Calculated properties

Q: What does r²SCAN give for a neutral vacancy on the Hf sublattice in Zr5Hf [P6/mmm] (Hf-rich conditions) (remark: ends as Zr on Hf's site beside a vacancy of Zr)?
A: The variation of the total magnetic moment is 0.0 μ_B.

Q: What does r²SCAN give for a neutral vacancy on the Au sublattice in Au3Cu [Pm-3m] (Au-rich conditions) (remark: ends as Cu on Au's site, 4.9 Å from a vacancy of Cu)?
A: The variation of the total magnetic moment is 0.0 μ_B.

Task: estimate the r²SCAN result for a neutral vacancy on the Si sublattice in Nb5Si3B [P6_3/mcm] (Si-rich conditions) (remark: ends as B on Si's site beside a vacancy of B).
Answer: variation of the total magnetic moment 0.0 μ_B

Q: What does r²SCAN give for a neutral vacancy on the In sublattice in D023 InPd3 (In-rich conditions) (remark: ends as Pd on In's site, 5.0 Å from a vacancy of Pd)?
A: The variation of the total magnetic moment is 0.0 μ_B.

Task: estimate the r²SCAN result for a neutral vacancy on the Ru sublattice in RuGaO4 [P2_1/c] (Ru-rich conditions) (remark: ends as Ga on Ru's site, 4.6 Å from a vacancy of Ga).
Answer: variation of the total magnetic moment 4 μ_B

Task: estimate the r²SCAN result for a neutral vacancy on the Nb sublattice in VNb4S8 [P6_3/mmc] (2b site (0, 0, 0.25), under Nb-rich conditions) (remark: ends as V on Nb's site beside a vacancy of V).
Answer: variation of the total magnetic moment -3.5 μ_B

Q: What does r²SCAN give for a neutral vacancy on the Ag sublattice in AgOs4Zr5 [P4/mmm] (Ag-rich conditions) (remark: ends as Os on Ag's site beside a vacancy of Os)?
A: The variation of the total magnetic moment is 0.0 μ_B.

Task: estimate the r²SCAN result for a neutral Mn vacancy in Mn2FeAl3 [P4/mmm] (Mn-rich) (remark: ends as Fe on Mn's site beside a vacancy of Fe).
Answer: variation of the total magnetic moment 3.9 μ_B

Task: estimate the r²SCAN result for a neutral Hf vacancy in HfTi3P2 [I4mm] (Hf-rich) (remark: ends as Ti on Hf's site beside a vacancy of Ti).
Answer: variation of the total magnetic moment 0.3 μ_B

Q: What does r²SCAN give for a neutral Hf vacancy in Hf2Ag [I4/mmm] (Hf-rich) (remark: ends as Ag on Hf's site beside a vacancy of Ag)?
A: The variation of the total magnetic moment is 0.0 μ_B.

Task: estimate the r²SCAN result for a neutral vacancy on the Ag sublattice in Zn9Ag2Sr3 [Immm] (Ag-rich conditions) (remark: ends as Zn on Ag's site, 4.7 Å from a vacancy of Zn).
Answer: variation of the total magnetic moment 0.0 μ_B

Q: What does r²SCAN give for a neutral In vacancy in ScPt2In [Fm-3m] (In-rich) (remark: ends as Pt on In's site beside a vacancy of Pt)?
A: The variation of the total magnetic moment is 0.0 μ_B.

Task: estimate the r²SCAN result for a neutral vacancy on the Y sublattice in ScYO3 [P6_3cm] (Wyckoff position 4b at (1/3, 2/3, 0.04), in the Y-rich limit) (remark: ends as another defect, in which one Sc atom has moved into the empty site).
Answer: variation of the total magnetic moment 1 μ_B

Q: What does r²SCAN give for a neutral Si vacancy in Ru2Si [Pnma] (Si-rich) (remark: ends as Ru on Si's site beside a vacancy of Ru)?
A: The variation of the total magnetic moment is 0.0 μ_B.

Q: What does r²SCAN give for a neutral vacancy on the Si sublattice in Co3Si [P6_3/mmc] (Si-rich conditions) (remark: ends as Co on Si's site, 4.3 Å from a vacancy of Co)?
A: The variation of the total magnetic moment is 2.9 μ_B.

Q: What does r²SCAN give for a neutral vacancy on the Zr sublattice in Ti2ZrO [Cmmm] (Zr-rich conditions) (remark: ends as Ti on Zr's site beside a vacancy of Ti)?
A: The variation of the total magnetic moment is 0.0 μ_B.